First-principles data

C2GeSZr4 in P-6m2; r²SCAN+rVV10; computed band gap Eg: 0.00 eV
La2O2Te in I4/mmm, +0.75% uniaxial strain along [110]; LAK; computed band gap Eg: 2.49 eV
TiRhBi in F-43m; HSE06 hybrid DFT; computed band gap Eg: 1.29 eV
C2SiTi in P-4m2, at 15 GPa; HSE06 hybrid DFT; computed band gap Eg: 1.51 eV